MoMn3Ge2C2 (P3m1, trigonal) by PBEsol -> E_f -0.15 eV per atom
BiTe2 (P-1, triclinic) by SCAN+rVV10 -> average volume per atom 33.8 Å^3/atom